{"formula": "Cs2KMoBrCl5", "sg": "I4mm", "xc": "r²SCAN", "largest spin moment on one atom [μB]": 2.499, "energy of mixing from Cs2KMoBr6 and Cs2KMoCl6 in the Fm-3m structure [meV/atom]": 1.954}
{"formula": "Ba2PoMnO6", "sg": "Fm-3m", "xc": "r2SCAN0", "remark": "not the ground state", "largest spin moment on one atom [μB]": 3.142}
{"formula": "Zr3US4Se4", "sg": "Pm", "xc": "r²SCAN", "largest spin moment on one atom [μB]": 1.886, "energy of mixing from USSe and ZrSSe in the Pnma structure [meV/atom]": 24.54}
{"formula": "NaLa2FeO6", "sg": "R-3", "xc": "vdW-DF-cx", "largest spin moment on one atom [μB]": 2.294}
{"formula": "MnFe4Al3", "sg": "P4/mmm", "case": "Zn substituting for Al (8-fold site), 1 in 12", "xc": "PBEsol", "largest spin moment on one atom [μB]": 1.827}
{"formula": "Ni2PtF8", "sg": "C2/m", "case": "(100) surface, 9.2 Å film", "xc": "HSE06", "remark": "not the ground state", "largest spin moment on one atom [μB]": 1.796}
{"formula": "LiFeO3", "sg": "R-3", "xc": "r²SCAN", "largest spin moment on one atom [μB]": 2.458}
{"formula": "ZrVO4", "sg": "C2/m", "xc": "LDA", "largest spin moment on one atom [μB]": 1.050}
{"formula": "Sr2FeNbO6", "sg": "Fm-3m", "xc": "vdW-DF-cx+U", "remark": "not the ground state", "largest spin moment on one atom [μB]": 4.300}
{"formula": "NpPd2Ge2 (100)", "sg": "I4/mmm", "case": "8.2 Å thin film", "xc": "LDA", "remark": "doubtful: the result may have an error that comes from the set-up or the analysis", "largest spin moment on one atom [μB]": 3.826}
{"formula": "Rb2LiCrBr6 (10-10)", "sg": "P-3m1", "case": "12.6 Å thin film", "xc": "r²SCAN", "largest spin moment on one atom [μB]": 2.959}
{"formula": "BaSrCrO4 (110)", "sg": "P2_1/m", "case": "8.0 Å thin film", "xc": "r2SCAN+rVV10", "largest spin moment on one atom [μB]": 1.589}
{"formula": "V2TiO5", "sg": "Cmcm", "case": "(001) surface, 9.7 Å film", "xc": "HISS", "remark": "doubtful: the result may have an error that comes from the set-up or the analysis", "largest spin moment on one atom [μB]": 1.645}
{"formula": "GdAlO3", "sg": "Imma", "xc": "r²SCAN", "largest spin moment on one atom [μB]": 6.756, "measured": "GdAlO3 (Pnma): ordered moment = 6.1 μB (for Gd, below 0.83 of the Néel temperature, neutron diffraction)"}
{"formula": "β-UNiO4", "xc": "r²SCAN", "largest spin moment on one atom [μB]": 1.651}
{"formula": "Rb2VCl4Br2 (101)", "sg": "I4/mmm", "case": "11.5 Å thin film", "xc": "mBEEF", "largest spin moment on one atom [μB]": 1.149}